Calculated properties

amorphous InGaZnO4 of low density (5.53 g/cm³), O atom (bonded to 1 Ga and 2 Zn; 3.39 Å from the defect) at an O vacancy (charge 0; the missing O was bonded to 2 In and 1 Ga; nearest metals Ga at 1.8 Å, In at 1.8 Å, In at 2.7 Å, Ga at 2.9 Å and Zn at 3.3 Å) | HSE06 on r²SCAN geometries (remark: such values missed their lab check; a learned potential made the glass) | ¹⁷O quadrupolar coupling constant C_Q: 4.93 MHz